First-principles data

| Formula | Space group | Case | Functional | Remark | Result |
|---|---|---|---|---|---|
| Mo$_{3}$Si$_{4}$ | I4/mmm, tetragonal | $\mathrm{O_{i}}$ | r²SCAN | - | binding energy of a single interstitial O atom -0.45 eV; partial atomic volume of a single added O atom 11.4 Å³; ΔM$_{tot}$ of the cell on adding one O atom 0.00 μB |
| BiIn2Te3 | Immm | interstitial O | r2SCAN+rVV10 | - | binding energy of a single interstitial O atom 0.96 eV; partial atomic volume of a single added O atom 9.9 Å³; ΔM$_{tot}$ of the cell on adding one O atom 0.00 μB |
| AlB2-type ZrB$_{2}$ | P6/mmm, hexagonal | $\mathrm{O_{i}}$ | r²SCAN | with the framework broken | binding energy of a single interstitial O atom -1.17 eV |
| Ta$_{6}$CN$_{2}$ | P$\bar{3}$1m, trigonal | $\mathrm{O_{i}}$ | r²SCAN | - | binding energy of a single interstitial O atom 2.55 eV; partial atomic volume of a single added O atom 3.2 Å³; ΔM$_{tot}$ of the cell on adding one O atom 0.00 μB |
| Ta$_{2}$V$_{2}$C$_{3}$ | C2/m, monoclinic | $\mathrm{O_{i}}$ | r²SCAN | - | binding energy of a single interstitial O atom 2.75 eV; partial atomic volume of a single added O atom 4.0 Å³; ΔM$_{tot}$ of the cell on adding one O atom 0.00 μB |
| Mg$_{6}$In$_{2}$N | P4/mmm, tetragonal | $\mathrm{O_{i}}$ | r²SCAN | - | binding energy of a single interstitial O atom 4.68 eV; partial atomic volume of a single added O atom -5.9 Å³; ΔM$_{tot}$ of the cell on adding one O atom 0.00 μB |
| Ba$_{5}$Gd$_{8}$Co$_{4}$O$_{21}$ | I4/m, tetragonal | $\mathrm{O_{i}}$ | r2SCAN+U | - | binding energy of a single interstitial O atom -0.23 eV; partial atomic volume of a single added O atom 4.9 Å³; ΔM$_{tot}$ of the cell on adding one O atom 2 μB; unsigned volume change induced by one extra oxygen atom 4.89 Å³ |
| beta-BaB$_{4}$O$_{7}$ | - | $\mathrm{O_{i}}$ | r²SCAN | - | binding energy of a single interstitial O atom -2.34 eV; partial atomic volume of a single added O atom 14.0 Å³; ΔM$_{tot}$ of the cell on adding one O atom 0.00 μB |
| Sc$_{5}$TiN$_{6}$ | C2/m, monoclinic | $\mathrm{O_{i}}$ | r²SCAN | - | binding energy of a single interstitial O atom -0.17 eV; partial atomic volume of a single added O atom 14.1 Å³; ΔM$_{tot}$ of the cell on adding one O atom 0.00 μB |
| Ag$_{2}$BeSnTe$_{4}$ | I$\bar{4}$2m, tetragonal | $\mathrm{O_{i}}$ | r2SCAN+rVV10 | - | binding energy of a single interstitial O atom 1.70 eV; partial atomic volume of a single added O atom 10.6 Å³; ΔM$_{tot}$ of the cell on adding one O atom 0.00 μB |
| Co$_{8}$Ni$_{3}$ | C2/m, monoclinic | $\mathrm{O_{i}}$ | r²SCAN | - | binding energy of a single interstitial O atom 0.26 eV; partial atomic volume of a single added O atom 9.9 Å³; ΔM$_{tot}$ of the cell on adding one O atom 1.02 μB |
| HfNiGa | P-62m | interstitial O | r²SCAN | - | binding energy of a single interstitial O atom 3.78 eV; partial atomic volume of a single added O atom 7.4 Å³; ΔM$_{tot}$ of the cell on adding one O atom 0.00 μB |
| Li2FeSiO4 | Pmn21 | interstitial O | r2SCAN+U | - | binding energy of a single interstitial O atom -0.43 eV; partial atomic volume of a single added O atom 17.2 Å³; ΔM$_{tot}$ of the cell on adding one O atom 0.00 μB; unsigned volume change induced by one extra oxygen atom 17.19 Å³ |
| Zr3Cu4Ge6 | I4/mmm | interstitial O | r²SCAN | - | binding energy of a single interstitial O atom 1.34 eV; partial atomic volume of a single added O atom 13.2 Å³; ΔM$_{tot}$ of the cell on adding one O atom 0.00 μB |
| Sc$_{3}$GeN$_{2}$ | P6$_{3}$/mmc, hexagonal | $\mathrm{O_{i}}$ | r²SCAN | - | binding energy of a single interstitial O atom 3.03 eV; partial atomic volume of a single added O atom 9.3 Å³; ΔM$_{tot}$ of the cell on adding one O atom 0.00 μB |
| Hf$_{2}$GeN | P6$_{3}$/mmc, hexagonal | $\mathrm{O_{i}}$ | GGA-PBEsol | - | binding energy of a single interstitial O atom 2.58 eV; partial atomic volume of a single added O atom 6.2 Å³; ΔM$_{tot}$ of the cell on adding one O atom 0.00 μB |
| Ta$_{3}$Al$_{2}$C | P4$_{1}$32, cubic | $\mathrm{O_{i}}$ | r²SCAN | - | binding energy of a single interstitial O atom 2.02 eV; partial atomic volume of a single added O atom 7.6 Å³; ΔM$_{tot}$ of the cell on adding one O atom 0.00 μB |
| Ti$_{4}$Ta$_{2}$C$_{5}$ | C2/m, monoclinic | $\mathrm{O_{i}}$ | r²SCAN | - | binding energy of a single interstitial O atom 4.61 eV; partial atomic volume of a single added O atom -0.6 Å³; ΔM$_{tot}$ of the cell on adding one O atom 0.00 μB |
| HfZr5N3 | Cmmm | interstitial O | r²SCAN | - | binding energy of a single interstitial O atom 5.02 eV; partial atomic volume of a single added O atom -2.3 Å³; ΔM$_{tot}$ of the cell on adding one O atom 0.00 μB |
| Nb$_{2}$C | P$\bar{3}$m1, trigonal | $\mathrm{O_{i}}$ | r²SCAN | - | binding energy of a single interstitial O atom 3.49 eV; partial atomic volume of a single added O atom 1.5 Å³; ΔM$_{tot}$ of the cell on adding one O atom 0.00 μB |
| ordered Hf$_{0.5}$Zr$_{0.5}$O$_{2}$ | P2$_{1}$/c, monoclinic | $\mathrm{O_{i}}$ | r²SCAN | - | binding energy of a single interstitial O atom -1.33 eV; partial atomic volume of a single added O atom 2.4 Å³; ΔM$_{tot}$ of the cell on adding one O atom 0.00 μB |
| ordered Hg$_{0.25}$Cd$_{0.75}$Te | I$\bar{4}$2m, tetragonal | $\mathrm{O_{i}}$ | r²SCAN | - | binding energy of a single interstitial O atom 0.13 eV; partial atomic volume of a single added O atom 13.0 Å³; ΔM$_{tot}$ of the cell on adding one O atom 0.00 μB |
| Co3Ni | P63/mmc | interstitial O | r²SCAN | - | binding energy of a single interstitial O atom 0.15 eV; partial atomic volume of a single added O atom 10.8 Å³; ΔM$_{tot}$ of the cell on adding one O atom 2.15 μB |
| GdYO$_{2}$ | P6$_{3}$/mmc, hexagonal | $\mathrm{O_{i}}$ | r²SCAN | - | binding energy of a single interstitial O atom 5.58 eV; partial atomic volume of a single added O atom 3.6 Å³; ΔM$_{tot}$ of the cell on adding one O atom 0.01 μB |
| α-V$_{2}$C | - | $\mathrm{O_{i}}$ | r²SCAN | - | binding energy of a single interstitial O atom 3.14 eV; partial atomic volume of a single added O atom 3.5 Å³; ΔM$_{tot}$ of the cell on adding one O atom 0.00 μB |
| Mg2ZnTe3 | Cc | interstitial O | r2SCAN+rVV10 | - | binding energy of a single interstitial O atom 1.43 eV; partial atomic volume of a single added O atom 4.7 Å³; ΔM$_{tot}$ of the cell on adding one O atom 0.00 μB |
| ThMg15 | P-6m2 | interstitial O | r²SCAN | - | binding energy of a single interstitial O atom 4.91 eV; partial atomic volume of a single added O atom 6.1 Å³; ΔM$_{tot}$ of the cell on adding one O atom 0.00 μB |
| ordered Hf$_{0.5}$Zr$_{2.5}$N$_{2}$ | C2/m, monoclinic | $\mathrm{O_{i}}$ | r²SCAN | - | binding energy of a single interstitial O atom 5.40 eV; partial atomic volume of a single added O atom -2.4 Å³; ΔM$_{tot}$ of the cell on adding one O atom 0.00 μB |
| CdZn$_{4}$Te$_{4}$Se | Imm2, orthorhombic | $\mathrm{O_{i}}$ | r2SCAN+rVV10 | - | binding energy of a single interstitial O atom 0.51 eV; partial atomic volume of a single added O atom 11.0 Å³; ΔM$_{tot}$ of the cell on adding one O atom 0.00 μB |
| Zr$_{4}$InN$_{2}$ | Cmcm, orthorhombic | $\mathrm{O_{i}}$ | r²SCAN | - | binding energy of a single interstitial O atom 4.10 eV; partial atomic volume of a single added O atom 7.2 Å³; ΔM$_{tot}$ of the cell on adding one O atom 0.00 μB |
| Zr$_{3}$Ta$_{3}$N | Fd$\bar{3}$m, cubic | $\mathrm{O_{i}}$ | r²SCAN | - | binding energy of a single interstitial O atom 5.32 eV; partial atomic volume of a single added O atom 1.9 Å³; ΔM$_{tot}$ of the cell on adding one O atom 0.00 μB |
| Zr$_{7}$N$_{8}$ | P$\bar{1}$, triclinic | $\mathrm{O_{i}}$ | r²SCAN | - | binding energy of a single interstitial O atom 0.87 eV; partial atomic volume of a single added O atom 10.0 Å³; ΔM$_{tot}$ of the cell on adding one O atom 0.00 μB |